orthorhombic HfN₆Ti₂Zr₃ (space group Amm2), under biaxial strain of +3% in the (001) plane; MACE-MPA-0 (machine-learned potential); volume per atom 11.9 Å³/atom